Simulation summary

amorphous SiO2 with 4.1 OH/nm², bis(cyclopentadienyl)cobalt adsorbed on a full inhibitor layer of bis(dimethylamino)dimethylsilane (bound by SiMe2(NMe2)2 + H* → SiC4H12N* + C2H7N; 2.1 per nm²), 1.45 nm² slab cell, gas phase at 10 Pa / transition-state theory on HSE06-D3(BJ)//r2SCAN+rVV10 (remark: not checked against measurements; one patch of a glass that a learned potential made; the slab has a lower form; with estimated vibrations) / log10 of the equilibrium fractional coverage by the intact molecule, ignoring reactions (250 °C) -5.7